crystal, symmetry, functional, remark, mean electron mass [m_e]
rhombohedral As4In4SZn, R3m, DFT-r2SCAN, doubtful: the gap is so narrow that the bands may be inverted, 0.03
orthorhombic Be2HgTe4Zn, Pmm2, N12, -, 0.28
tetragonal Ca2LaNbO6, I4/m, DFT-r2SCAN, -, 0.97
Cs2BaCl4, I4/mmm, r2SCAN+D4, -, 0.47
GeSbF5, C2/c, DFT-r2SCAN, doubtful, 0.59
trigonal Ba3S2Se, P-3m1, DFT (LDA), -, 0.38
orthorhombic BeSe3Te2Zn4, Imm2, DFT-r2SCAN, -, 0.15
Ra2SO, Imm2, DFT-PBEsol, -, 0.25